When Cr2TiTe4 in C2/m is calculated with r2SCAN+rVV10, the per-axis rms displacement of Cr atoms from equilibrium at 0 K is 0.045 Å, the per-axis rms displacement of Ti atoms from equilibrium at 0 K is 0.047 Å and the per-axis rms displacement of Te atoms from equilibrium at 0 K is 0.037 Å.